First-principles data

LAK on r2SCAN geometries predicts that an O atom (bonded to 2 Ga and 1 Zn at 1.81 to 1.99 Å) in amorphous Ga-Zn oxide (Ga:Zn = 2:1) (defect-free, quenched sample 4) (remark: such values missed their lab check; a learned potential made the glass) has a quadrupole coupling C_Q of ¹⁷O of 4.69 MHz.
r2SCAN gives an O atom (bonded to 2 Ga and 1 Zn; 2.66 Å from the defect) at an O vacancy holding two H (charge +2; as one H on metal and a hydroxyl; the missing O was bonded to 4 Zn; nearest metals Zn at 1.8 Å, Zn at 2.1 Å, Zn at 2.7 Å, Zn at 2.9 Å and Ga at 3.5 Å) in amorphous InGaZnO_x (In/Ga/Zn molar ratio 1/3/6) (remark: such values missed their lab check; a learned potential made the glass) a quadrupole coupling C_Q of ¹⁷O of 5.71 MHz and a field-gradient asymmetry η of 0.31.
HSE06 on r2SCAN geometries predicts that an O atom (bonded to 1 In, 1 Ga and 2 Zn; 3.27 Å from the defect) at an O vacancy (charge 0; the missing O was bonded to 2 In and 1 Ga; nearest metals In at 1.4 Å, In at 2.3 Å, Ga at 2.4 Å, In at 3.1 Å and Zn at 3.2 Å) in melt-quenched amorphous InGaZnO₄ (quench rate 3 K/ps) (remark: such values missed their lab check; a learned potential made the glass) has a quadrupole coupling C_Q of ¹⁷O of 3.17 MHz.
r2SCAN predicts that an O atom (bonded to 3 In and 1 Zn; 3.32 Å from the defect) at an O vacancy holding one H (charge -1; as H on metal; the missing O was bonded to 4 In; nearest metals In at 2.0 Å, In at 2.4 Å, Zn at 2.6 Å, In at 2.8 Å and In at 2.8 Å) in amorphous InGaZnO_x (In/Ga/Zn molar ratio 10/1/1) (remark: such values missed their lab check; a learned potential made the glass; it may ionize in a larger cell; metals trap two of the electrons, and in HSE06 such forms are almost never as stable as charge +1; includes a lasting rearrangement of the glass) has a quadrupole coupling C_Q of ¹⁷O of 0.94 MHz and a field-gradient asymmetry η of 0.72.
LAK on r2SCAN geometries gives an O atom (bonded to 3 Ga; 3.42 Å from the defect) at an O vacancy with one H 2.3 Å away (charge -1; as H on metal; the missing O was bonded to 3 Ga; the metals nearest to the vacant site are Ga at 1.0 Å, Ga at 1.7 Å, Ga at 3.0 Å, Ga at 3.5 Å and Ga at 3.6 Å) in amorphous-phase Ga₂O₃ (remark: such values missed their lab check; a learned potential made the glass; metals trap two of the electrons; includes a lasting rearrangement of the glass) a quadrupole coupling C_Q of ¹⁷O of 5.78 MHz.
HSE06 on r2SCAN geometries predicts that an O atom (bonded to 1 In and 2 Ga; 2.96 Å from the defect) at interstitial H (charge -1; as a hydroxyl; nearest metals In at 2.6 Å, In at 2.6 Å, Ga at 2.7 Å, Ga at 2.8 Å and Ga at 3.0 Å) in amorphous InGaZnO_x (In/Ga/Zn molar ratio 1/2/1) (remark: such values missed their lab check; a learned potential made the glass; metals trap two of the electrons, and in HSE06 such forms are almost never as stable as charge +1; includes a lasting rearrangement of the glass) has a quadrupole coupling C_Q of ¹⁷O of 4.53 MHz.
LAK on r2SCAN geometries predicts that an O atom (bonded to 4 In; 3.70 Å from the defect) at interstitial H (charge +1; as a hydroxyl; nearest metals In at 2.6 Å, In at 2.7 Å, In at 2.7 Å, In at 3.0 Å and In at 3.1 Å) in amorphous InGaZnO_x (In/Ga/Zn molar ratio 4/1/1) (remark: such values missed their lab check; a learned potential made the glass) has a quadrupole coupling C_Q of ¹⁷O of -3.17 MHz.
r2SCAN predicts that an O atom (bonded to 2 In and 2 Zn; 3.64 Å from the defect) (the lower in coupling of 2 such) at an O vacancy with one H 3.2 Å away (charge -1; as H on metal; the missing O was bonded to 1 In, 1 Ga and 1 Zn; the metals nearest to the vacant site are In at 1.7 Å, In at 2.0 Å, In at 2.3 Å, Zn at 2.3 Å and Zn at 3.7 Å) in amorphous InGaZnO_x (In/Ga/Zn molar ratio 5/1/6) (remark: such values missed their lab check; a learned potential made the glass; the structure isn't a minimum in HSE06; metals trap two of the electrons, and in HSE06 such forms are almost never as stable as charge +1) has a quadrupole coupling C_Q of ¹⁷O of -3.32 MHz and a field-gradient asymmetry η of 0.82.